Computed values

Calculations on rhodium ditelluride in C2/m, #12 with DFT-r2SCAN yield a median-to-maximum ratio of the plasma frequencies along the three principal axes of 0.85, a fraction of incident solar radiation absorbed by a flat surface of 47 %, a plasmonic quality factor −ε$_1$/ε$_2$ at 1064 nm of 0.00, a reflectivity R(λ = 1064 nm) of 53 % and a variation of reflectance R with polarisation at 1064 nm of 9 points.

With r2SCAN+rVV10, we obtain for Y3N2 in R-3m a median-to-maximum ratio of the plasma frequencies along the three principal axes of 1, a fraction of incident solar radiation absorbed by a flat surface of 61 %, a visible light transmittance of a film 10 nm thick of 61 %, a plasmonic quality factor −ε$_1$/ε$_2$ at 1064 nm of 0.32, a reflectivity R(λ = 1064 nm) of 60 % and a variation of reflectance R with polarisation at 1064 nm of 5 points.

With DFT-r2SCAN, we obtain for Li$_3$Ti$_4$O$_8$ in R$\bar{3}$m, #166 (remark: only rough, in a semimetal) a median-to-maximum ratio of the plasma frequencies along the three principal axes of 0.79.

With DFT-r2SCAN, we obtain for PdPt$_2$Ga$_6$ in P$\bar{3}$m1, #164 a median-to-maximum ratio of the plasma frequencies along the three principal axes of 1, a fraction of incident solar radiation absorbed by a flat surface of 22 %, a visible light transmittance of a film 10 nm thick of 47 %, a plasmonic quality factor −ε$_1$/ε$_2$ at 532 nm of 1.27, a reflectivity R(λ = 532 nm) of 67 % and a variation of reflectance R with polarisation at 532 nm of 1 points.

With r2SCAN+rVV10, we obtain for Lu$_3$HfTe$_4$ in Pm$\bar{3}$m, #221 a median-to-maximum ratio of the plasma frequencies along the three principal axes of 1, a fraction of incident solar radiation absorbed by a flat surface of 39 %, a visible light transmittance of a film 200 nm thick of 0.00 %, a plasmonic quality factor −ε$_1$/ε$_2$ at 555 nm of 0.68, a reflectivity R(λ = 555 nm) of 51 % and a variation of reflectance R with polarisation at 555 nm of 0 points.

With r2SCAN+rVV10, we obtain for K$_6$MgAu$_8$ in Immm, #71 a median-to-maximum ratio of the plasma frequencies along the three principal axes of 0.89, a fraction of incident solar radiation absorbed by a flat surface of 48 %, a visible light transmittance of a film 10 nm thick of 46 %, a plasmonic quality factor −ε$_1$/ε$_2$ at 633 nm of 0.39, a reflectivity R(λ = 633 nm) of 40 % and a variation of reflectance R with polarisation at 633 nm of 57 points.

Calculations on Y$_5$SnS$_4$ in I4/m, #87 with r2SCAN+rVV10 yield a median-to-maximum ratio of the plasma frequencies along the three principal axes of 0.88, a fraction of incident solar radiation absorbed by a flat surface of 49 %, a visible light transmittance of a film 10 nm thick of 55 %, a plasmonic quality factor −ε$_1$/ε$_2$ at 633 nm of 0.00, a reflectivity R(λ = 633 nm) of 26 % and a variation of reflectance R with polarisation at 633 nm of 5 points.

With DFT-r2SCAN, we obtain for Ag3Br in Pmma a median-to-maximum ratio of the plasma frequencies along the three principal axes of 0.73, a fraction of incident solar radiation absorbed by a flat surface of 53 %, a visible light transmittance of a film 10 nm thick of 43 %, a plasmonic quality factor −ε$_1$/ε$_2$ at 633 nm of 0.00, a reflectivity R(λ = 633 nm) of 36 % and a variation of reflectance R with polarisation at 633 nm of 26 points.

Calculations on NaCuMo2N4 in R-3m with r2SCAN+rVV10 yield a median-to-maximum ratio of the plasma frequencies along the three principal axes of 1, a fraction of incident solar radiation absorbed by a flat surface of 65 %, a visible light transmittance of a film 10 nm thick of 55 %, a plasmonic quality factor −ε$_1$/ε$_2$ at 633 nm of 0.00, a reflectivity R(λ = 633 nm) of 30 % and a variation of reflectance R with polarisation at 633 nm of 3 points.

Calculations on bismuth monotelluride in R3m, #160 with r2SCAN+rVV10 yield a median-to-maximum ratio of the plasma frequencies along the three principal axes of 1, a fraction of incident solar radiation absorbed by a flat surface of 37 %, a plasmonic quality factor −ε$_1$/ε$_2$ at 350 nm of 1.38, a reflectivity R(λ = 350 nm) of 74 % and a variation of reflectance R with polarisation at 350 nm of 6 points.

Calculations on LaMgCo in Cmcm with DFT-r2SCAN yield a median-to-maximum ratio of the plasma frequencies along the three principal axes of 0.99, a fraction of incident solar radiation absorbed by a flat surface of 37 %, a visible light transmittance of a film 200 nm thick of 0.00 %, a plasmonic quality factor −ε$_1$/ε$_2$ at 555 nm of 0.50, a reflectivity R(λ = 555 nm) of 65 % and a variation of reflectance R with polarisation at 555 nm of 2 points.

With DFT-r2SCAN, we obtain for Cu9Zn2Si2 in I-43m a median-to-maximum ratio of the plasma frequencies along the three principal axes of 1, a fraction of incident solar radiation absorbed by a flat surface of 31 %, a visible light transmittance of a film 10 nm thick of 24 %, a plasmonic quality factor −ε$_1$/ε$_2$ at 633 nm of 0.65, a reflectivity R(λ = 633 nm) of 68 % and a variation of reflectance R with polarisation at 633 nm of 0 points.

Calculations on Ba$_2$Ag in R$\bar{3}$m, #166 with DFT-r2SCAN yield a median-to-maximum ratio of the plasma frequencies along the three principal axes of 1, a fraction of incident solar radiation absorbed by a flat surface of 44 %, a plasmonic quality factor −ε$_1$/ε$_2$ at 1064 nm of 0.11, a reflectivity R(λ = 1064 nm) of 58 % and a variation of reflectance R with polarisation at 1064 nm of 3 points.

Calculations on Li$_3$CaSi$_8$ in P$\bar{3}$m1, #164 with DFT-r2SCAN yield a median-to-maximum ratio of the plasma frequencies along the three principal axes of 1, a fraction of incident solar radiation absorbed by a flat surface of 61 %, a visible light transmittance of a film 10 nm thick of 51 %, a plasmonic quality factor −ε$_1$/ε$_2$ at 633 nm of 0.00, a reflectivity R(λ = 633 nm) of 26 % and a variation of reflectance R with polarisation at 633 nm of 11 points.

With DFT-r2SCAN, we obtain for Mg2ZnGa4 in I4/mmm a median-to-maximum ratio of the plasma frequencies along the three principal axes of 1, a fraction of incident solar radiation absorbed by a flat surface of 30 %, a visible light transmittance of a film 10 nm thick of 11 %, a plasmonic quality factor −ε$_1$/ε$_2$ at 300 nm of 1.66, a reflectivity R(λ = 300 nm) of 76 % and a variation of reflectance R with polarisation at 300 nm of 1 points.

With DFT-r2SCAN, we obtain for VRuIr$_6$ in Fm$\bar{3}$m, #225 a median-to-maximum ratio of the plasma frequencies along the three principal axes of 1, a fraction of incident solar radiation absorbed by a flat surface of 26 %, a visible light transmittance of a film 10 nm thick of 8 %, a plasmonic quality factor −ε$_1$/ε$_2$ at 633 nm of 0.19, a reflectivity R(λ = 633 nm) of 69 % and a variation of reflectance R with polarisation at 633 nm of 0 points.